Task: estimate the PBEsol on HSE06 geometries result for Cl_{C}–F_{i} in 4H-silicon carbide (P63mc, No. 186) (4H polytype, charge -1, spin 1/2, on the hexagonal site of C, about C1 symmetry, nucleus: C with 4 Si at 1.88 to 1.90 Å, 4.4 Å from the atom with the most spin).
Answer: ¹³C Fermi contact term a 14.8 MHz, dipolar part of the ¹³C hyperfine interaction, (A∥ − A_iso)/2 1.43 MHz and Voronoi atomic spin population ρ 0.014 electrons

Task: estimate the DD-PBE0 on HSE06 geometries result for Al_{C}–Be_{C} in C (carbon) (Fd-3m, No. 227) (charge 0, spin 1/2, about Cs symmetry, nucleus: C with 3 C at 1.50 to 1.53 Å and 1 Al at 1.87 Å, 2.78 Å from the atom with the most spin, mean of 2 alike).
Answer: ¹³C Fermi contact term a 19.0 MHz, dipolar part of the ¹³C hyperfine interaction, (A∥ − A_iso)/2 9.30 MHz and Voronoi atomic spin population ρ 0.076 electrons